{"compound": "InAl2P2Sb", "space_group": "Imm2, No. 44", "method": "PBEsol", "G_VRH [GPa]": 34.25, "Hill-averaged Young's modulus [GPa]": 87.92, "Poisson's ratio (Hill)": 0.284, "empirically estimated Vickers hardness [GPa]": 5.171, "polycrystalline longitudinal elastic wave velocity vl [km s⁻¹]": 5.335}